DFT results

Within DFT-r2SCAN, Ti3Ta2C4(31-2) (C2/m, monoclinic) is found to have a surface energy of 2.07 J/m².
Within DFT-r2SCAN, RbLa2Ti2TaO10(001) (P4mm, tetragonal) (remark: may be polar) is found to have a surface energy of 1.26 J/m².
Within DFT-r2SCAN, LaNi2In2(010) (C2/m, monoclinic) (treated as non-magnetic) is found to have a surface energy of 1.19 J/m².
Within DFT-r2SCAN, Bi6OsO12(10-1) (P-1, triclinic) is found to have a surface energy of 0.30 J/m².
Cd11In(100) (I41/amd, tetragonal) was studied in DFT-r2SCAN (remark: perhaps lowered by a distortion), where its surface energy equals 0.48 J/m².
Y3CSb(210) (P4/mbm, tetragonal) was studied in r²SCAN+rVV10, where its surface energy equals 1.20 J/m².
YMg2In3(100) (Cmmm, orthorhombic) was studied in DFT-r2SCAN, where its surface energy equals 0.84 J/m².
Sr2Sn3O8(100) (C2/m, monoclinic) was studied in DFT-r2SCAN, where its surface energy equals 0.83 J/m².
ZnInGaSe4(100) (I-4, tetragonal) was studied in r²SCAN+rVV10, where its surface energy equals 0.62 J/m².
Within DFT-r2SCAN, Ti2GeC MAX phase(20-21) is found to have a surface energy of 1.99 J/m².
Within DFT-r2SCAN, antifluorite K2O(111) (Fm-3m, cubic) is found to have a surface energy of 0.24 J/m².
Within DFT-r2SCAN, the (021) surface of Cs2Te2 (Pbam) is found to have a surface energy of 0.19 J/m².
YCrB4(211) (Pbam, orthorhombic) was studied in DFT-PBEsol, where its surface energy equals 2.81 J/m².
MgSb4Se7(10-12) (P-3m1, trigonal) was studied in r²SCAN+rVV10, where its surface energy equals 0.44 J/m².
Pd2Se3(110) (Pbcn, orthorhombic) was studied in r²SCAN+rVV10, where its surface energy equals 0.74 J/m².
Within DFT-r2SCAN, CaGe2O5(201) (Pbam, orthorhombic) is found to have a surface energy of 1.08 J/m².
Within DFT-r2SCAN, ordered MgSe0.5S0.5(201) (P-4m2, tetragonal) is found to have a surface energy of 0.76 J/m².
Ti8ON3(100) (C2/m, monoclinic) was studied in DFT-r2SCAN, where its surface energy equals 2.30 J/m².
Within DFT-r2SCAN, the (100) surface of Ni3O(OH)4 (Pnma) is found to have a surface energy of 0.33 J/m².
RbTl2NbO4(112) (Imm2, orthorhombic) was studied in DFT-r2SCAN, where its surface energy equals 0.23 J/m².
Within DFT-r2SCAN, V3GaN(130) (Cmcm, orthorhombic) is found to have a surface energy of 1.77 J/m².
Within r²SCAN+rVV10, the (0001) surface of Bi3TeS2 (P-3m1) is found to have a surface energy of 0.15 J/m².
Within r²SCAN+rVV10, Cu2MgIn2S5(010) (Cm, monoclinic) is found to have a surface energy of 0.71 J/m².
Within DFT-r2SCAN, the (100) surface of KMgAsO4 (Pna21) (remark: perhaps lowered by a distortion) is found to have a surface energy of 0.60 J/m².
Within r²SCAN+rVV10, SrNdGaO4(110) (I4mm, tetragonal) is found to have a surface energy of 1.42 J/m².
In5As3S3(132) (Pmm2, orthorhombic) was studied in r²SCAN+rVV10, where its surface energy equals 0.64 J/m².
Within DFT-r2SCAN, BaNb8O14(010) (Pbam, orthorhombic) is found to have a surface energy of 1.46 J/m².
Within DFT-r2SCAN, HgIn4P4S(11-20) (R3m, rhombohedral) is found to have a surface energy of 0.62 J/m².
Within DFT-r2SCAN, ordered Mg0.8Cd0.2Se(100) (Cmc21, orthorhombic) is found to have a surface energy of 0.44 J/m².
Co2Si3(011) (Pcca, orthorhombic) (treated as non-magnetic) was studied in DFT-r2SCAN (remark: perhaps lowered by a distortion), where its surface energy equals 1.36 J/m².
Within DFT-r2SCAN, Mn2Ir(511) (Cmmm, orthorhombic) is found to have a surface energy of 2.35 J/m².
Within DFT-r2SCAN, the (110) surface of TiSnO4 (Cmmm) is found to have a surface energy of 1.22 J/m².